amorphous InGaZnO4 (cooled at 3 K/ps), O atom (neighbours Ga at 1.90 Å (which has 4 O), Ga at 1.98 Å (5 O), In at 2.20 Å (5 O), In at 2.23 Å (5 O); 2.24 Å from the defect) at an O vacancy (charge +2; the missing O was bonded to 3 In; nearest metals In at 1.9 Å, In at 2.3 Å, In at 2.3 Å, Ga at 3.0 Å and Ga at 3.5 Å) by r²SCAN (remark: not checked against measurements; a learned potential made the glass; without the cell's charged background, about 0.2 eV higher per unit of positive charge; with the core hole its sign may differ) → O 1s binding energy shift without final-state effects, relative to the O average in the defect-free film 0.79 eV, ΔEB(O 1s, initial state) with respect to the same site in the defect-free cell 1.03 eV
aqueous conversion of [TeCl2(OH)2(H2O)] (distorted square pyramidal, singlet) to [TeCl2(OH)2(H2O)2] (octahedral, singlet), H₂O(l) used to balance the equation by r²SCAN-D4/SMD//B3LYP-D4 with no outer waters (remark: not checked against measurements) → ΔG⦵ at 25 °C 22.7 kJ mol⁻¹
sapphire (alumina), (Mg_{Al}–V_{Al}) defect complex, charge -1, spin 1/2, about C1 symmetry, nucleus: Mg with 5 O at 1.90 to 2.07 Å, part of the defect, 3.74 Å from the atom with the most spin by PBEsol on HSE06 geometries (remark: the ground state is unsure; the isotropic part lacks core polarization) → A_iso(²⁵Mg) 0.12 MHz, axial component b of the ²⁵Mg hyperfine tensor (A∥ = A_iso + 2b) -0.07 MHz
two-atom system of uncharged Cd and Au in free space, lowest state found, E_int/Vnn, with Vnn the nuclear repulsion energy by scalar-relativistic r²SCAN (remark: not checked against measurements) → V(r)/[Z₁Z₂e²/(4πε₀r)] at a separation of 0.4 Å 0.0612, V(r)/[Z₁Z₂e²/(4πε₀r)] at a separation of 0.45 Å 0.0479, V(r)/[Z₁Z₂e²/(4πε₀r)] at a separation of 0.5 Å 0.0383, V(r)/[Z₁Z₂e²/(4πε₀r)] at a separation of 0.6 Å 0.0255, V(r)/[Z₁Z₂e²/(4πε₀r)] at a separation of 0.7 Å 0.0171, V(r)/[Z₁Z₂e²/(4πε₀r)] at a separation of 0.8 Å 0.0115
ruthenium, (Cr_{Ru}–V_{Ru}) defect complex, in the lowest-energy configuration along its migration path by RPBE (remark: a rival form or path lies close; the same calculation in PBEsol missed its lab check) → trace of the relaxation volume tensor -5.8 Å^3
amorphous In-Ga-Zn oxide (In:Ga:Zn = 3:1:2), O atom (bonded to 1 In, 1 Ga and 1 Zn; 3.95 Å from the defect) at an O vacancy (charge 0; the missing O was bonded to 3 In and 1 Zn; nearest metals Zn at 1.5 Å, In at 2.0 Å, In at 2.4 Å, In at 2.7 Å and In at 3.4 Å) by r²SCAN (remark: such values missed their lab check; a learned potential made the glass; includes a lasting rearrangement of the glass) → electric quadrupole coupling constant C_Q of the O-17 nucleus -4.78 MHz, electric-field-gradient (EFG) asymmetry η 0.79
amorphous SiO2, one Ne atom by transition-state theory on r²SCAN+rVV10 (remark: a learned potential made the glass; uncertain by an order of magnitude or more) → lg P at 200 °C (permeability P in mol/(m·s·Pa), dilute permeant, median over 5 cells) -16.7, lg P at 400 °C (permeability P in mol/(m·s·Pa), dilute permeant, median over 5 cells) -15.8, lg P at 900 °C (permeability P in mol/(m·s·Pa), dilute permeant, median over 5 cells) -14.9
zinc selenide, Au_{Zn} by HSE06 (remark: a charge may not be stable) → free-to-bound emission linewidth at 300 K (electron capture in charge state 0) 0.25 eV
Σ3 (55-1)/(117) [1-10] asymmetric tilt grain boundary in aluminum, fcc phase by PBEsol + Landauer transport (remark: the same calculation in r2SCAN missed its lab check) → specific resistance 0.222 fΩ m², average electron reflection coefficient, incident from the (55-1) grain 23.2 %, average electron reflection coefficient, incident from the (117) grain 26.6 %, Landauer conductance per unit area 1.120 ×10¹⁵ S/m²
iridium oxide [P42/mnm], W_{i} by RPBE on r²SCAN geometries (remark: not checked against measurements; it pushes an atom of Ir off its site) → E_sol(W) vs. bulk W 2.60 eV
clean (110)-oriented molybdenum surface, one impact of a neutral 25 eV Ar atom, incident along the normal, aimed at a point 0.1 Å from the middle of the widest gap between the top atoms, on a line that passes 1.56 Å from Mo at the top and 1.72 Å from Mo at the top, slab at 0 K, at the moment of the greatest force on the projectile by PBEsol on r²SCAN geometries (remark: not checked against measurements; one trajectory, not a mean) → E_pot relative to the resting slab plus the isolated projectile 12.65 eV
V_O + 2 H near the a-Al2O3/a-InGaZnO4 interface, 0.6 Å from interface 1 on the amorphous Al2O3 side by HSE06 (remark: one site in one model; one charge is only metastable; the passivant doesn't stay bonded at the defect; this method missed its lab check) → (+4/+2) charge transition level above the a-InGaZnO4 VBM 2.73 eV